Q³ α-cristobalite SiO2(101) surface (4.9 SiOH nm⁻²), band of the O-H stretch of hydrogen-bonded OH bonded to Si (the lower in wavenumber of 2 such; one mode per cell) at the reacting site after the step O-H* + SiMe3(NEt2) → O-SiMe2(NEt2)* + CH4, cell covering 1.6 square nanometres by rev-vdW-DF2 (remark: not checked against measurements; the product may have lower forms) -> I_IR per cell (E ⊥ surface) 1200 km/mol